Computed values

| compound | space group | system | measured | functional | remark | result |
|---|---|---|---|---|---|---|
| In7GeIrO8 | F-43m, cubic | - | - | r2SCAN | signs depend on the cell's orientation | r41^el -4.08 pm/V |
| CrRbCl3 | P-1, triclinic | at 300 K | - | r2SCAN+U+rVV10 | - | lattice heat conductivity 0.68 W m-1 K-1; isotopically pure lattice thermal conductivity 0.68 W m-1 K-1; lattice thermal conductivity including grain-boundary scattering (100 nm grains) 0.62 W m-1 K-1; thermal diffusivity of the lattice 0.44 mm²/s; volumetric heat capacity at constant volume 1.52 MJ/(m³ K); C_v-weighted anharmonic phonon linewidth as % of frequency 8.0 |
| ordered AgTe0.5Se0.5S | Cc, monoclinic | - | - | r2SCAN and r2SCAN+rVV10 | signs depend on the cell's orientation | 51 component of the linear electro-optic tensor r 3.36 pm/V; 21 component of the linear electro-optic tensor r -1.35 pm/V; 62 component of the linear electro-optic tensor r -0.67 pm/V; 11 component of the linear electro-optic tensor r 0.65 pm/V |
| Ti6Ba2O13 | C2/m, monoclinic | - | - | r2SCAN+U | - | phonon free energy at 50 K 65 meV atom⁻¹; phonon free energy at 100 K 64 meV atom⁻¹; phonon free energy at 200 K 55 meV atom⁻¹; phonon free energy at 298 K 39 meV atom⁻¹; phonon free energy at 600 K -47 meV atom⁻¹; phonon free energy at 1000 K -216 meV atom⁻¹ |
| Zn2S2O7 | P-1, triclinic | at 300 K | - | r2SCAN | - | cubic anharmonic force as a percentage of the harmonic force at classical thermal displacements 13; 4ph percentage of the scattering rate of heat-carrying modes 23; coherence contribution to lattice thermal conductivity in percent 24 |
| silver thioarsenate | P-43n, cubic | - | - | r2SCAN | has imaginary modes | ω_LO,max 401 cm⁻¹ |
| hexagonal diamond silicon | - | - | Si (amorphous): static permittivity = 11.7 (298 K) | r2SCAN | - | static ε_r 11.7 |
| ordered Mg0.5Cd0.5Te0.5Se0.5 | Cc, monoclinic | - | - | r2SCAN | signs depend on the cell's orientation | NLO coefficient d32 -19.9 pm/V; NLO coefficient d31 19.5 pm/V; NLO coefficient d11 3.29 pm/V; NLO coefficient d13 -1.55 pm/V; NLO coefficient d12 -1.11 pm/V; NLO coefficient d33 -0.27 pm/V |
| 211 MAX phase vanadium aluminum carbide | - | at 300 K | thermal conductivity = 48 W/(m K) (298 K) | r2SCAN | metallic, and in good metals electrons carry most of the heat; the lattice part leaves out scattering by electrons, so may be too high | κ_e (Wiedemann–Franz, 300 K) 40 W m-1 K-1; lattice heat conductivity 84 W m-1 K-1; isotopically pure lattice thermal conductivity 84 W m-1 K-1; lattice thermal conductivity including grain-boundary scattering (100 nm grains) 43 W m-1 K-1; thermal diffusivity of the lattice 32 mm²/s; volumetric heat capacity at constant volume 2.65 MJ/(m³ K); C_v-weighted anharmonic phonon linewidth as % of frequency 0.25 |
| silver nitrate | R3c, rhombohedral | - | - | r2SCAN | - | NLO coefficient d_powder 10.6 pm/V; maximum second-order NLO coefficient d for co-polarized fundamental and SH waves 15.5 pm/V; Miller's rule coefficient Δ 0.745 pm/V |
| SrFe2IrO8 | P-1, triclinic | - | - | r2SCAN+U | has imaginary modes | largest imaginary phonon frequency -34 cm⁻¹ |
| CrB-type AlHf | Cmcm, orthorhombic | - | - | r2SCAN | - | relative increase in electrical resistivity with temperature at room temperature 0.36 % per K; electrical resistivity at 77 K 4.5 μΩ-cm; 8 nm wire resistivity at room temperature along the best of three axes 20 μΩ-cm; current-weighted average electron MFP ⟨ℓ⟩ at room temperature 5.6 nm; Drude relaxation time at room temperature 8.5 fs; κ_e (Wiedemann–Franz, 300 K) 29 W m-1 K-1 |
| NiCs2P2S6 | P21/c, monoclinic | - | - | r2SCAN+rVV10 and HSE06 | - | ω_LO,max 653 cm⁻¹ |
| CuLu2B4O10 | P21/c, monoclinic | - | - | r2SCAN and HSE06 | - | electronic contribution to the dielectric constant 3.48; ionic dielectric constant 6.50; refractive index (RI) 1.87; refractive index anisotropy (Δn) 0.053; reflectivity below the band gap 0.091; electronic polarisability 16.2 Å³ per formula unit |
| Er2Na2B2TeO10 | P21/c, monoclinic | - | - | r2SCAN | - | root-mean-square displacement of Na along one axis at 298 K 0.127 Å; root-mean-square displacement of Er along one axis at 298 K 0.064 Å; root-mean-square displacement of B along one axis at 298 K 0.075 Å; root-mean-square displacement of Te along one axis at 298 K 0.060 Å; root-mean-square displacement of O along one axis at 298 K 0.086 Å |
| MnTi3S8 | R-3m | - | - | HSE06 | - | electronic contribution to the dielectric constant 12.4; refractive index (RI) 3.53; refractive index anisotropy (Δn) 1.702; reflectivity below the band gap 0.312; electronic polarisability 44.4 Å³ per formula unit |
| tetragonal TlSe | I4/mcm | electrons | - | HSE06 with spin–orbit coupling | - | thermoelectric power at 900 K and a carrier density of 1e+18 cm⁻³ -194 μV/K; thermoelectric power at 900 K and a carrier density of 1e+19 cm⁻³ -339 μV/K; thermoelectric power at 900 K and a carrier density of 1e+20 cm⁻³ -208 μV/K; thermoelectric power at 900 K and a carrier density of 1e+21 cm⁻³ -89 μV/K |
| Ba3P4 | Fdd2, orthorhombic | - | - | r2SCAN+rVV10 | - | root-mean-square displacement of Ba along one axis at 298 K 0.111 Å; root-mean-square displacement of P along one axis at 298 K 0.105 Å |
| WTeSe | P-3m1, trigonal | - | - | r2SCAN+rVV10 | without LO-TO splitting | highest optical phonon frequency at Γ 298 cm⁻¹ |
| TaZn2N3 | Cmc21, orthorhombic | conduction-band electrons | - | r2SCAN with spin–orbit coupling | - | maximum PF/τ at room temperature with a Seebeck coefficient of at least 100 μV/K in magnitude 4.2 ×10¹⁰ W/(m K² s); maximum PF/τ at 600 K with a Seebeck coefficient of at least 100 μV/K in magnitude 17 ×10¹⁰ W/(m K² s) |
| niobium dioxyfluoride | Ima2, orthorhombic | hole-type charge carriers | - | HSE06 with spin–orbit coupling | - | thermoelectric power at 900 K and a carrier density of 1e+18 cm⁻³ 839 μV/K; thermoelectric power at 900 K and a carrier density of 1e+19 cm⁻³ 640 μV/K; thermoelectric power at 900 K and a carrier density of 1e+20 cm⁻³ 442 μV/K; thermoelectric power at 900 K and a carrier density of 1e+21 cm⁻³ 245 μV/K |
| AlSr2NaP3 | C2/m, monoclinic | - | - | r2SCAN | - | root-mean-square displacement of Na along one axis at 0 K 0.077 Å; root-mean-square displacement of Sr along one axis at 0 K 0.045 Å; root-mean-square displacement of Al along one axis at 0 K 0.052 Å; root-mean-square displacement of P along one axis at 0 K 0.054 Å |
| magnesium nitride | R-3c, rhombohedral | at 300 K | - | r2SCAN | - | single-grain lattice thermal conductivity κ_l (a axis, 100 nm grain) 10 W m-1 K-1; lattice thermal conductivity along the b axis within a single 100 nm grain 10 W m-1 K-1; κ_L ∥ c (within one 100 nm grain) 11 W m-1 K-1 |
| ZnSiAsP | I212121, orthorhombic | - | - | r2SCAN | - | phonon-induced slope of E_g(T) at room temperature without thermal expansion -0.28 meV/K; electron-phonon zero-point renormalization of the band gap (fixed lattice) -64 meV; electron-phonon renormalization of the band gap at room temperature (fixed lattice) -118 meV |
| CuYCaSe2S | Cmcm, orthorhombic | - | - | r2SCAN | - | average LO phonon energy 29 meV |
| InCa3P3 | Pnma, orthorhombic | - | density = 3.25 g/cm³ (orthorhombic, X-ray density) | r2SCAN | - | formation energy relative to the convex hull 0.0 meV atom⁻¹; cohesive energy E_c 3.85 eV/atom; calculated density 3.22 g/cm3 |
| La2O4 | Amm2, orthorhombic | - | - | r2SCAN | - | electronic contribution to the dielectric constant 4.09; ionic dielectric constant 12.2; refractive index (RI) 2.02; refractive index anisotropy (Δn) 0.122; reflectivity below the band gap 0.114; electronic polarisability 11.3 Å³ per formula unit |
| CsGdTe4 | P4/nbm | - | - | r2SCAN+rVV10 | - | minimum Te–Te interatomic distance 2.80 Å; first-neighbor distance r(Gd–Te) 3.22 Å; first-neighbor distance r(Cs–Te) 3.90 Å |
| Ca2ZnAs2 | Cmc21 | - | - | r2SCAN | signs depend on the cell's orientation | piezoelectric matrix element e15 (stress-charge form) -0.05 C/m2; piezoelectric matrix element e24 (stress-charge form) -0.34 C/m2; piezoelectric matrix element e31 (stress-charge form) -0.02 C/m2; piezoelectric matrix element e32 (stress-charge form) -0.60 C/m2; piezoelectric matrix element e33 (stress-charge form) 0.86 C/m2 |
| Fe2Sr2OSe2F2 | I4/mmm, tetragonal | at 600 K | - | r2SCAN | - | a-axis lattice thermal conductivity 2.2 W m-1 K-1; lattice thermal conductivity κ_l in the b direction 2.2 W m-1 K-1; phonon thermal conductivity parallel to c 1.1 W m-1 K-1 |
| Pt2Ba3O9 | R-3c, rhombohedral | - | - | r2SCAN | - | average on-site harmonic force constant for barium 71 N/m; average on-site harmonic force constant for platinum 684 N/m; average on-site harmonic force constant for oxygen 161 N/m |
| InBiO2 | P63/mmc, hexagonal | - | - | r2SCAN with spin–orbit coupling | The undoped crystal's own electrons and holes change the coefficient by 10 μV/K or more up to 10²¹ per cm³ at 300 K, up to 10²¹ at 600 K and up to 10²¹ at 900 K, and the second set's often at heavier doping and lower temperature too. Those values, of which some even have their sign reversed, hang on the overlap, and on giving electrons and holes the same relaxation time. r2SCAN can close a real gap | intrinsic Seebeck coefficient along the a axis at room temperature 1 μV/K; intrinsic Seebeck coefficient along the a axis at 600 K 2 μV/K; intrinsic Seebeck coefficient along the a axis at 900 K 3 μV/K; intrinsic c-axis thermopower at room temperature -7 μV/K; intrinsic c-axis thermopower at 600 K -16 μV/K; intrinsic c-axis thermopower at 900 K -24 μV/K |